Calculated properties

Task: estimate the DFT-HSE06 result for Ba1 Ga2 Mg2 N4 [Cm, No. 8].
Answer: calculated min. direct gap 3.15 eV and bandgap calculated with spin–orbit coupling (SOC) 3.13 eV

Q: What does DFT-HSE06 give for SrZnCmRuO6 [Pc, No. 7]?
A: The calculated min. direct gap is 2.62 eV.

Task: estimate the DFT-HSE06 result for Bi1 Sc1 Se3 [R3m, No. 160].
Answer: calculated min. direct gap 1.62 eV, bandgap calculated with spin–orbit coupling (SOC) 0.65 eV and calculated direct band gap with SOC 0.65 eV

Q: What does GW (G0W0@r2SCAN) give for Na1 Nb1 O7 Se2 [Cmc21, No. 36]?
A: The calculated min. direct gap is 4.88 eV, the quasiparticle weight at the valence band maximum is 0.76, the quasiparticle weight at the conduction band minimum is 0.78, the bandgap calculated with spin–orbit coupling (SOC) is 4.87 eV and the calculated direct band gap with SOC is 4.87 eV.

Task: estimate the r2SCAN+rVV10 result for C28H28Br2N2O12 [P-1, No. 2].
Answer: calculated min. direct gap 2.41 eV

Task: estimate the DFT-r2SCAN result for Cs2 O7 P2 Rb2 [C2/m, No. 12].
Answer: calculated min. direct gap 5.32 eV

Q: What does DFT-HSE06 give for Tl3O(OH) [C2/m]?
A: The calculated min. direct gap is 1.49 eV, the bandgap calculated with spin–orbit coupling (SOC) is 1.18 eV and the calculated direct band gap with SOC is 1.46 eV.

Q: What does DFT-HSE06 give for Cl6 Cs1 Li1 Pa1 [P-31c, No. 163]?
A: The calculated min. direct gap is 3.46 eV.

Q: What does DFT-HSE06 give for Hf1 Ni2 Sn2 Zr1 [Pm, No. 6]?
A: The calculated min. direct gap is 0.52 eV, the bandgap calculated with spin–orbit coupling (SOC) is 0.49 eV and the calculated direct band gap with SOC is 0.49 eV.

Task: estimate the DFT-HSE06 result for Cr4Si4O13 [P-1].
Answer: calculated min. direct gap 2.75 eV

Task: estimate the DFT-HSE06 result for Pt1 Rb2 S1 Te1 [Imm2, No. 44].
Answer: calculated min. direct gap 2.63 eV, bandgap calculated with spin–orbit coupling (SOC) 1.87 eV and calculated direct band gap with SOC 2.41 eV

Q: What does DFT-HSE06 give for C1 La2 Se1 [R-3m, No. 166]?
A: The calculated min. direct gap is 0.37 eV, the bandgap calculated with spin–orbit coupling (SOC) is 0.28 eV and the calculated direct band gap with SOC is 0.28 eV.

Task: estimate the DFT-HSE06 result for Na5CuO2S [P4/mmm].
Answer: calculated min. direct gap 3.42 eV and bandgap calculated with spin–orbit coupling (SOC) 3.10 eV

Q: What does GW (G0W0@r2SCAN) give for Ge1 Mg6 O8 [Fm-3m, No. 225]?
A: The calculated min. direct gap is 7.56 eV, the quasiparticle weight at the valence band maximum is 0.81, the quasiparticle weight at the conduction band minimum is 0.86, the bandgap calculated with spin–orbit coupling (SOC) is 7.54 eV and the calculated direct band gap with SOC is 7.54 eV.

Q: What does DFT-HSE06 give for Ba4 Bi2 O1 [I4mm, No. 107]?
A: The calculated min. direct gap is 1.07 eV, the bandgap calculated with spin–orbit coupling (SOC) is 0.49 eV and the calculated direct band gap with SOC is 0.49 eV.

Task: estimate the DFT-HSE06 result for Ba1 Ce2 Fe1 S5 [I4/mcm, No. 140].
Answer: calculated min. direct gap 2.28 eV